Simulation summary

HSE06 + a hydrogenic model with r2SCAN's band mass gives the Be(Ga) defect in CuAu-I GaAlAs2 (ordered phase of the alloy) (remark: not checked against measurements) a transition level above valence band (0/-1) of 0.04 eV and a transition level below conduction band (0/-1) of 1.81 eV. DD-RSH-CAM predicts that the Cr(Nb) defect in B-Nb2O5 (remark: less sure for a partly filled d or f shell; this method missed its lab check) has a transition level above valence band (+1/0) of 0.53 eV, a transition level below conduction band (+1/0) of 4.44 eV, a transition level above valence band (0/-1) of 1.19 eV, a transition level below conduction band (0/-1) of 3.78 eV, a transition level above valence band (-1/-2) of 2.35 eV and a transition level below conduction band (-1/-2) of 2.61 eV. DD-RSH-CAM predicts that the C(Al) defect in α-AlF3 (remark: a charge may not be stable; the host's gap may be too wide; this method missed its lab check) has a transition level above valence band (+1/0) of 9.73 eV, a transition level below conduction band (+1/0) of 5.79 eV, a transition level above valence band (0/-1) of 9.83 eV and a transition level below conduction band (0/-1) of 5.69 eV. r2SCAN+rVV10 with HSE06 band edges gives the H(i) defect in ZnTe [F-43m] (remark: spin-orbit coupling matters here, and is left out) a transition level above valence band (+1/-1) of 1.04 eV and a transition level below conduction band (+1/-1) of 1.29 eV. dielectric-dependent range-separated hybrid r2SCAN gives an adatom of I on free-standing monolayer 2H-MoS2 (remark: such values missed their lab check) a transition level above valence band (+1/0) of 0.55 eV, a transition level below conduction band (+1/0) of 2.20 eV, a transition level relative to the vacuum level (+1/0) of -6.11 eV, a transition level above valence band (0/-1) of 2.00 eV, a transition level below conduction band (0/-1) of 0.75 eV and a transition level relative to the vacuum level (0/-1) of -4.66 eV. DD-RSH-CAM gives the As(i) defect in baddeleyite-type HfO2 (remark: a lower state may be missing; an unsure finite-size correction; this method missed its lab check) a transition level above valence band (+5/+3) of 1.88 eV and a transition level below conduction band (+5/+3) of 4.90 eV. DD-RSH-CAM gives the Ta(Hf) defect in 1T-HfS2 [P-3m1] (remark: spin-orbit coupling matters here, and is left out; less sure for a partly filled d or f shell; a charge may not be stable; this method missed its lab check) a transition level above valence band (+1/0) of 1.59 eV, a transition level below conduction band (+1/0) of 0.46 eV, a transition level above valence band (0/-1) of 1.81 eV and a transition level below conduction band (0/-1) of 0.24 eV. r2SCAN with HSE06 band edges gives interstitial C in wurtzite ZnO [P63mc] (remark: a lower state may be missing; an unsure finite-size correction; the host's gap may be too narrow) a transition level above valence band (+4/+2) of 1.19 eV and a transition level below conduction band (+4/+2) of 1.35 eV. hybrid DFT (HSE06) predicts that vanadium on W's site beside C on S's site in free-standing monolayer 2H-WS2 (remark: such values missed their lab check) has a transition level above valence band (-1/-2) of 2.66 eV, a transition level below conduction band (-1/-2) of -0.30 eV and a transition level relative to the vacuum level (-1/-2) of -3.45 eV. DFT (r2SCAN) predicts that the Pt(Ga) defect in zinc-blende GaAs [F-43m] (spin magnetic moments of 0 and 1 μB in charge states -1 and -2, respectively) (remark: the spin is unsure; this method missed its lab check) has a transition level above valence band (-1/-2) of 0.95 eV and a transition level below conduction band (-1/-2) of 0.01 eV. hybrid DFT (HSE06) predicts that the Mn(i) defect in zinc-blende SiGe (chemically ordered alloy, total spin moment of 4 μ_B in the +1 charge state and 3 μ_B in the 0 charge state) (remark: the spin is unsure) has a transition level above valence band (+1/0) of 0.99 eV and a transition level below conduction band (+1/0) of 0.10 eV. r2SCAN+rVV10 predicts that In on Sn's site in free-standing monolayer 1T-SnS2 (remark: the same atoms are lower as another defect; such values missed their lab check) has a transition level above valence band (+2/+1) of -0.61 eV, a transition level below conduction band (+2/+1) of 2.56 eV and a transition level relative to the vacuum level (+2/+1) of -7.72 eV. r2SCAN+rVV10 with HSE06 band edges gives the C(i) defect in hexagonal BN (remark: a lower state may be missing; the host's gap may be too narrow) a transition level above valence band (+1/0) of 1.83 eV, a transition level below conduction band (+1/0) of 3.69 eV, a transition level above valence band (0/-1) of 2.18 eV, a transition level below conduction band (0/-1) of 3.33 eV, a transition level above valence band (-1/-2) of 3.93 eV and a transition level below conduction band (-1/-2) of 1.59 eV. hybrid DFT (HSE06) predicts that the Zn(i) defect in diamond-cubic Ge [Fd-3m] (remark: an unsure finite-size correction; a lower state may be missing; spin-orbit coupling matters here, and is left out; this method missed its lab check) has a transition level above valence band (+1/0) of 0.47 eV and a transition level below conduction band (+1/0) of 0.28 eV. DD-RSH-CAM gives the Gd(Zr) defect in zircon-type ZrSiO4 (remark: a lower state may be missing; a charge may not be stable; this method missed its lab check; 4f levels left out) a transition level above valence band (0/-1) of 1.41 eV and a transition level below conduction band (0/-1) of 6.57 eV. Experiment gives Ga2O3 (β, C2/m) a defect level above the valence band of 1.05 eV (for Mg, acceptor, peak specific to Mg doping, approximate, PICTS). DD-r2SCAN predicts that the Mg(Ga) defect in monoclinic Ga2O3 (Ga site with 6 O ligands, mean bond length 2.00 Å, net spin moment 1 μB when the charge is 0 and 0 μB when it is -1) (remark: this level is far from its measurements) has a transition level above valence band (0/-1) of 1.60 eV and a transition level below conduction band (0/-1) of 3.95 eV.